We ran GGA-PBEsol on ordered Rb0.5K0.5Au2P [I-4, no. 82] (remark: doubtful) and found that its static dielectric constant ε0 is 21.